| formula | theory | remark | result |
|---|---|---|---|
| amorphous Sn-In-Zn-O (cation ratio Sn:In:Zn = 78:14:8) | r2SCAN with HSE06's shift | a learned potential made the glass | real part of the refractive index at 633 nm 2.081 |
| amorphous Nb17Ti12Te71 oxide | r2SCAN+rVV10 | a learned potential made the glass | ρ 5.144 g cm⁻³; Young's modulus of elasticity 52.9 GPa; average cation coordination number 4.45; avg. bond length 1.953 Å; ΔEf -1.69 eV per atom |
| amorphous In–Ge–Se (7 at.% In, 25 at.% Ge and 68 at.% Se) | DFT (r2SCAN) | a learned potential made the glass | DC dielectric constant 9.65 |
| amorphous Hf0.53Pb0.19Ge0.17Zr0.11Ox | r2SCAN+rVV10 | a learned potential made the glass | ρ 7.925 g cm⁻³; Young's modulus of elasticity 101 GPa; average cation coordination number 5.96; avg. bond length 2.148 Å; ΔEf -3.03 eV per atom |
| amorphous Sb5Se60Te35 | r2SCAN with HSE06's shift | a learned potential made the glass | real part of the refractive index at 1550 nm 3.595 |
| amorphous Ta0.5Ga0.34Nb0.16Ox | r2SCAN+rVV10 | a learned potential made the glass | ρ 6.186 g cm⁻³; Young's modulus of elasticity 80.7 GPa; average cation coordination number 5.27; avg. bond length 1.939 Å; ΔEf -2.70 eV per atom |
| amorphous P–Te (11 at.% P and 89 at.% Te) | r2SCAN+rVV10 | a learned potential made the glass | ρ 5.511 g cm⁻³; Young's modulus of elasticity 19.1 GPa; CN_avg 2.32; avg. bond length 2.763 Å; ΔEf 0.144 eV per atom |
| amorphous Zr0.63Al0.22Si0.08Hf0.07Ox | DFT (r2SCAN) | a learned potential made the glass | DC dielectric constant 18.9 |
| amorphous Sb18As13Te56.6Se12.4 | r2SCAN+D3 | a learned potential made the glass | calculated Eg (without band tails) 0.94 eV |
| amorphous Si0.6Al0.24Ti0.1La0.06Ox | a learned potential | - | ρ 2.613 g cm⁻³; number density n 67.93 atoms/nm³; average cation coordination number 4.254 |
| amorphous In57Zn29Al14 oxide | r2SCAN+rVV10 | a learned potential made the glass | ρ 6.155 g cm⁻³; Young's modulus of elasticity 109 GPa; average cation coordination number 5.11; avg. bond length 2.076 Å; ΔEf -1.93 eV per atom |
| amorphous As–Se (22 at.% As and 78 at.% Se) | a learned potential | - | ρ 4.180 g cm⁻³; number density n 32.24 atoms/nm³; ⟨CN⟩ 2.223 |
| amorphous Si-Al-O-N (cation ratio Si:Al = 89:11, N/(N+O) = 0.65) | DFT (r2SCAN) | a learned potential made the glass | DC dielectric constant 7.53 |
| amorphous Zn64Al31In5 oxide | DFT (r2SCAN) | a learned potential made the glass | DC dielectric constant 10.7 |
| amorphous Sn44In30Zn26 oxide | r2SCAN with HSE06's shift | a learned potential made the glass | real part of the refractive index at 633 nm 2.091 |
| amorphous Ta0.41Si0.36Hf0.23Ox | DFT (r2SCAN) | a learned potential made the glass | DC dielectric constant 10.2 |
| amorphous Al39Ti37Hf24 oxide | r2SCAN with HSE06's shift | a learned potential made the glass | calculated Tauc gap 4.39 eV; real part of the refractive index at 633 nm 2.054 |
| amorphous Nb0.68Ti0.32Ox | r2SCAN+rVV10 | a learned potential made the glass | ρ 4.176 g cm⁻³; Young's modulus of elasticity 82.5 GPa; average cation coordination number 5.52; avg. bond length 1.950 Å; ΔEf -2.97 eV per atom |
| amorphous Co–B–P (56 at.% Co, 19 at.% B and 25 at.% P) | DFT (r2SCAN) | a learned potential made the glass | ρ 7.048 g cm⁻³; CN_avg 10.2; avg. bond length 2.333 Å; ΔEf -0.158 eV per atom |
| amorphous Sb–Te (11 at.% Sb and 89 at.% Te) | r2SCAN+rVV10 | a learned potential made the glass | ρ 5.867 g cm⁻³; Young's modulus of elasticity 20.3 GPa; CN_avg 2.37; avg. bond length 2.875 Å; ΔEf 0.0941 eV per atom |
| amorphous Sn0.37Zn0.33Ga0.3Ox | r2SCAN with HSE06's shift | a learned potential made the glass | real part of the refractive index at 633 nm 2.018 |
| amorphous Ti0.38Zr0.34Ta0.28Ox | r2SCAN+rVV10 | a learned potential made the glass | ρ 5.689 g cm⁻³; Young's modulus of elasticity 109 GPa; average cation coordination number 5.98; avg. bond length 2.024 Å; ΔEf -3.32 eV per atom |
| amorphous Zr95Sr5 oxide | DFT (r2SCAN) | a learned potential made the glass | DC dielectric constant 22.3 |
| amorphous La50Sr50 oxide | DFT (r2SCAN) | a learned potential made the glass | DC dielectric constant 18.5 |